First-principles data

[rev-vdW-DF2] α-cristobalite SiO2(101) with 4.9 single silanols per nm², band of the bend of OH bonded to Ru and Si (mixed with the bend of CH bonded to two C and Ru; one mode per cell) at the reacting site after the step Ru(chd)(CO)3 → Ru(chd)(CO)2* + CO (chd = 1,3-cyclohexadiene), 1.6 nm² cell (remark: not checked against measurements; the product may have lower forms): infrared intensity (per cell, field normal to the surface) = 41 km/mol
[HSE06-D3(BJ)] β-Si3N4(0001) with 6.0 NH2 and 6.0 NH per nm², band of the N-H stretch of weakly hydrogen-bonded NH bonded to Ru and Si (one mode per cell) at the reacting site after the step N-H* + RuCp2 → N-Ru(C5H5)* + CpH, 1.5 nm² cell (remark: not checked against measurements; the product may have lower forms): infrared intensity (per cell, field normal to the surface) = 2.5 km/mol
[DFT (PBEsol)] H-terminated Si(111) (one H per surface Si atom), band of the rock of CH3 bonded to Si (mixed with the antisymmetric Si-C stretch of CH3 bonded to Si; the lower in wavenumber of 2 such; 2 modes per cell) at the reacting site after the step Si-H* + SiMe3(NMe2) → Si-SiMe3* + HNMe2, slab model with a cell area of 1.2 nm² (remark: not checked against measurements; the product may have lower forms): infrared intensity (per cell, field normal to the surface) = 0.0 km/mol
[r2SCAN+rVV10] clean (0001) surface of ruthenium, band of the Al-O stretch of O bonded to Al, C and Ru (one mode per cell) at the reacting site after the step AlMe2(OiPr) → AlMe(OiPr)* + Me*, slab model with a cell area of 1.0 nm² (remark: not checked against measurements; the product may have lower forms): infrared intensity (per cell, field normal to the surface) = 3.1 km/mol